formula, symmetry, case, functional, largest screened d-shell local moment in the paramagnetic phase [μ_B], largest instantaneous d-shell moment m_inst [μ_B]
MnCu4S5, "I-4, tetragonal", "(100) surface plane, 4.0 Å slab", PBEsol+DMFT, 2.038, 2.614